Computed values

Calculations on Fe9PtPd2 [P-3m1] with PBEsol+SOC yield a DOS within ~0.4 eV of EF of 1.180 states/eV per atom, a maximum spin magnetic moment on a single atom of 2.611 μ_B and a largest orbital moment magnitude on any atom of 0.077 μ_B.
With PET-OMAD-S (machine-learned potential), we obtain for tetragonal Cu8Au [I4/mmm] a lowest q = 0 optical phonon frequency ν_opt (minus sign if imaginary) of 106.4 cm⁻¹.
Calculations on a (11-20)-oriented rhombohedral NiMnF6 surface [R-3] (7.4 Å film) with r2SCAN meta-GGA yield a maximum spin magnetic moment on a single atom of 2.784 μ_B.
Calculations on the neutral point defect v(Pt) (site 1 of 5) in tetragonal Pt14MoNb [P4/mmm] (32-atom cell) with EV93 yield a DOS within ~0.4 eV of EF of 0.970 states/eV per atom.
Calculations on a (11-20)-oriented trigonal Pd2ScMg2 surface [P-3m1] (9.0 Å film) with DFT (PBEsol) yield a DOS within ~0.2 eV of EF of 0.579 states/eV per atom.
With DFT (PBEsol), we obtain for orthorhombic Ti2HfO [Cmmm] a DOS within ~0.2 eV of EF of 0.513 states/eV per atom, a mean Fermi speed of 3.305 10⁵ m/s, a shear modulus (VRH average) of 100.2 GPa, an aggregate Young's modulus Y (VRH) of 249.2 GPa, a Hill-averaged Poisson ratio of 0.243 and an aggregate compressional wave velocity VP of 5.892 km s⁻¹.
With r²SCAN+SOC, we obtain for ZrTe [P-6m2] a DOS within ~0.4 eV of EF of 0.234 states/eV per atom.
Calculations on the neutral point defect P(Al) (site 2 of 3) in orthorhombic Al5InP6 [C222] (24-atom cell) with r2SCAN meta-GGA yield a calculated max. energy gap near EF of 0.612 eV and a calculated HOMO-LUMO gap of 0.000 eV.
Calculations on a (10-10) film of Cu3Ca2 (about 11 Å thick) with WC (remark: doubtful) yield a DOS within ~0.2 eV of EF of 0.557 states/eV per atom.
With r2SCAN meta-GGA, we obtain for a neutral N vacancy (site 3 of 4) in ScAlN2 [P2/m] (32-atom cell) a mean outward relaxation of the nearest neighbours around the defect of 0.042 Å and a maximum atomic displacement in the host lattice of 0.124 Å.
With HSE06 hybrid DFT, we obtain for a (11-20)-oriented hexagonal PdHf2P2 surface [P6_3/mmc] (7.8 Å film) (remark: doubtful: it includes the strain energy of another functional's geometry) a surface energy σ of 1.5 J/m2.
Calculations on the neutral point defect Se(i) in orthorhombic MoTa3S6Se2 [Imm2] (24-atom cell) with r²SCAN+D3(BJ) yield a maximum atomic displacement in the host lattice of 0.233 Å.
Calculations on the neutral point defect He(i) in tetragonal Al5Ti4 [I4/mmm] (27-atom cell, Al-rich) with r²SCAN+rVV10 yield an E_f of 2.4 eV.
Calculations on the neutral point defect Mn(Br) in rhombohedral MnK4Br6 [R-3c] (44-atom cell, from the pure elements) with HSE06 hybrid DFT yield an E_f of 6.0 eV.
With DFT-LDA, we obtain for the (10-10) surface of Zr2Pd4ZnAl [P-3m1] (11.1 Å film) (remark: doubtful: it includes the strain energy of another functional's geometry) a surface energy σ of 2.3 J/m2.
Calculations on a (100)-oriented tetragonal InMg2NaSe4 surface [I-42m] (12.5 Å film) with r2SCAN meta-GGA yield a surface energy σ of 0.6 J/m2.
Calculations on the (100) surface of CdSeO4 [Pmn21] (13.1 Å film) with DFT-LDA (remark: doubtful: it includes the strain energy of another functional's geometry) yield a surface energy σ of 0.5 J/m2.
With r2SCAN meta-GGA, we obtain for the neutral point defect v(Rh) in trigonal Ga3NiRh2Hf3 [P31m] (27-atom cell, from the pure elements) an E_f of 2.7 eV.
With N12, we obtain for the point defect P(S) (site 3 of 3) in hexagonal AlMnY3S7 [P6_3] (1 in 14) (remark: not the ground state; doubtful: the moment doesn't fit the electron count, so bands are partly filled on this k-mesh) a total spin moment per cell of 8.498 μ_B and a maximum spin magnetic moment on a single atom of 3.689 μ_B.
With HSE06 hybrid DFT, we obtain for the point defect Cu(Ni) (next to 6 Ir, 2 Ni and 4 Zr) in orthorhombic Ni3Ir3Zr2 [Pmmm] (1 in 12) a substitution energy of 0.2 eV.
Calculations on the point defect Hf(In) in zinc-blende indium(III) phosphide [F-43m] (1 in 16) with DFT-LDA (remark: doubtful: the moment doesn't fit the electron count, so bands are partly filled on this k-mesh) yield a total spin moment per cell of 0.819 μ_B and a maximum spin magnetic moment on a single atom of 0.265 μ_B.
Calculations on vanadium incorporated on the zirconium sublattice (site 2 of 2) in monoclinic Zr3Mg2O8 [C2/m] (1 in 6) with DFT (PBEsol) yield a total spin moment per cell of 1 μ_B and a maximum spin magnetic moment on a single atom of 0.780 μ_B.
With DFT (PBEsol), we obtain for the neutral point defect v(Al) (site 3 of 4) in trigonal Al9CoMoNb [P312] (36-atom cell) a mean outward relaxation of the nearest neighbours around the defect of -0.031 Å and a maximum atomic displacement in the host lattice of 0.270 Å.
Calculations on hexagonal MoTiSi [P-62m] with DFT (PBEsol) yield a mean atomic volume of 15 Å³ per atom.